Calculated properties

r²SCAN predicts that a neutral magnesium-on-platinum antisite in GaPt2Mg [P4/mmm] (32-atom cell, chemical potentials of the pure elements) has a formation energy of 1.44 eV. PET-OMat-S (machine-learned potential) gives a neutral Ge vacancy in Sn2GeSi5 [Cmm2] (32-atom cell, from the pure elements) a formation energy of 2.05 eV. r2SCAN+D3(BJ)-ATM gives a neutral carbon monovacancy (site 3 of 3) in Sn3Si4C3 [P1] (30-atom cell, chemical potentials of the pure elements) a formation energy of 1.02 eV. MS0 gives a neutral B interstitial in Zr3IrN [Cmcm] (30-atom cell, from the pure elements) (remark: doubtful: it includes the strain energy of another functional's geometry) a formation energy of 0.36 eV. r2SCAN+D3(BJ) gives a neutral sulfur monovacancy (site 3 of 4) in MoW2NbS8 [Imm2] (24-atom cell, chemical potentials of the pure elements) a formation energy of 3.81 eV. PBEsol gives a neutral Fe vacancy (site 2 of 6) in Fe14CoNi [Cmmm] (32-atom cell, from the pure elements) a formation energy of 2.18 eV. MACE-MPA-0 (machine-learned potential) gives a neutral gallium-on-lithium antisite (site 1 of 2) in ordered LiIn0.5Ga0.5Se2 [I-4] (40-atom cell, chemical potentials of the pure elements) a formation energy of 2.03 eV. PBEsol predicts that a neutral cadmium monovacancy in ordered CdSnP0.5Sb1.5 [C2] (32-atom cell, chemical potentials of the pure elements) has a formation energy of 1.51 eV. r²SCAN predicts that a neutral B interstitial in Sc2ZrGa9 [P4/mmm] (48-atom cell, from the pure elements) has a formation energy of 1.96 eV. WC gives a neutral gallium monovacancy (site 2 of 3) in AlGa5P2Sb4 [P1] (24-atom cell, chemical potentials of the pure elements) (remark: doubtful: it includes the strain energy of another functional's geometry) a formation energy of 2.55 eV. MS1 gives a neutral H interstitial in Mg3Au2Zn2 [Cmmm] (28-atom cell, from the pure elements) (remark: doubtful: it includes the strain energy of another functional's geometry) a formation energy of 0.61 eV. HSE06+D3(BJ) predicts that a neutral tellurium monovacancy (site 4 of 4) in GaAuTe2 [P1] (32-atom cell, chemical potentials of the pure elements) (remark: doubtful: it includes the strain energy of another functional's geometry) has a formation energy of 1.91 eV. PET-OMAD-S (machine-learned potential) predicts that a neutral As-on-P antisite in Y8As4P3S [R-3m] (32-atom cell, from the pure elements) has a formation energy of 0.24 eV. r²SCAN gives a neutral nickel monovacancy in Al2NiPt [I-4m2] (36-atom cell, chemical potentials of the pure elements) a formation energy of 1.20 eV. r²SCAN gives a neutral Cd-on-Te antisite (site 3 of 6) in MgCd2Zn3Te6 [Pmm2] (24-atom cell, from the pure elements) a formation energy of 3.54 eV. PBEsol predicts that a neutral titanium-on-niobium antisite (site 2 of 2) in MoTiNb2C4 [I-4m2] (32-atom cell, chemical potentials of the pure elements) has a formation energy of -0.86 eV. r2SCAN+rVV10 gives a neutral silicon monovacancy (site 4 of 7) in ordered Ge0.1875Si0.8125 [C2] (in the germanium-rich limit, using a cell of 48 atoms) a formation energy of 3.98 eV. mBEEF gives neutral interstitial oxygen in ordered Mg0.5Cd0.5S0.5Se0.5 [Cm] (36-atom cell, chemical potentials of the pure elements) (remark: doubtful: it includes the strain energy of another functional's geometry) a formation energy of -1.03 eV. r²SCAN predicts that a neutral copper monovacancy in NiCuYBaO5 [P4mm] (36-atom cell, chemical potentials of the pure elements) has a formation energy of 0.99 eV. HSE06 gives a neutral gallium monovacancy (site 3 of 5) in Ga5InP4As2 [Pm] (24-atom cell, chemical potentials of the pure elements) (remark: doubtful: it includes the strain energy of another functional's geometry) a formation energy of 3.63 eV. PET-OMat-S (machine-learned potential) gives a neutral platinum monovacancy in PtYSi [Pnma] (24-atom cell, chemical potentials of the pure elements) a formation energy of 3.05 eV. r2SCAN+D3(BJ) gives a neutral selenium-on-tungsten antisite (site 2 of 3) in W3TaS5Se3 [Cm] (24-atom cell, chemical potentials of the pure elements) a formation energy of 4.77 eV. r2SCAN+rVV10 gives a neutral oxygen monovacancy (next to 2 Ga and 2 Mg) in ordered MgGa1.5Al0.5O4 [R3m] (28-atom cell, chemical potentials of the pure elements) a formation energy of 5.91 eV. r²SCAN predicts that a neutral Sb-on-As antisite (site 2 of 3) in GaAlAsSb [P1] (36-atom cell, from the pure elements) has a formation energy of 0.55 eV. r²SCAN gives a neutral Mo-on-V antisite (next to 8 Mo and 6 V) in V3Mo2Pd [P4/mmm] (24-atom cell, from the pure elements) a formation energy of 0.31 eV. rMS-RPBEl predicts that a neutral copper-on-cobalt antisite in AlCuCo [P2_1/m] (24-atom cell, chemical potentials of the pure elements) (remark: doubtful: it includes the strain energy of another functional's geometry) has a formation energy of 0.12 eV. PBEsol gives a neutral rhodium monovacancy in RhLaGe2 [Cmcm] (32-atom cell, chemical potentials of the pure elements) a formation energy of 1.92 eV. r²SCAN gives a neutral selenium monovacancy (next to 1 In and 3 Mg) in InCuMg2Se4 [Cm] (32-atom cell, chemical potentials of the pure elements) a formation energy of 3.49 eV. PBEsol predicts that a neutral vanadium-on-nickel antisite in NiPt4V3 [Pmmm] (32-atom cell, chemical potentials of the pure elements) has a formation energy of -0.78 eV. HSE06 predicts that a neutral gallium monovacancy (next to 2 Ga, 2 Hf and 5 Zr) in ordered Hf0.5Zr0.5Ga [C2] (32-atom cell, chemical potentials of the pure elements) (remark: doubtful: it includes the strain energy of another functional's geometry) has a formation energy of 3.20 eV. PBEsol gives a neutral copper monovacancy (site 3 of 3) in Cu4Ba2GeSb3 [P-4m2] (30-atom cell, chemical potentials of the pure elements) a formation energy of 0.61 eV. r2SCAN+SOC predicts that neutral interstitial helium in FeHf2Si2 [C2/m] (30-atom cell, chemical potentials of the pure elements) (remark: doubtful: it includes the strain energy of another functional's geometry) has a formation energy of 3.04 eV.